Formula, System, Method, Remark, Zr 3d5/2 chemical shift referenced to the substrate's own Zr 3d5/2 line [eV]
clean m-ZrO₂(1̄11), "surface Zr atom (bonded to 6 O, and to C of the adsorbate; 1.4 Å below the adsorbate-free surface's top heavy atom) beside intact adsorbed Ru(EtCp)2, surface coverage 0.75 nm⁻²", PBEsol ΔSCF on r2SCAN+rVV10 geometries, "its lab check passed, but had no case like this; less sure for a transition metal in a compound", -0.02